Calculated properties

1. Ag5Zr3, (110)-oriented film, about 7 Å thick, with magnesium in place of the outermost silver: DFT (PBEsol) (remark: doubtful: a label or description may not fit the structure that was computed) minimum distance d_min from a substitution site to any atom in the rest of the slab 2.679 Å